First-principles data

| Crystal | Space group | Functional | Volume [Å³ per atom] |
|---|---|---|---|
| hexagonal ZrCo$_6$Ge$_4$Si$_2$ | P-6m2, #187 | r²SCAN | 12.5 |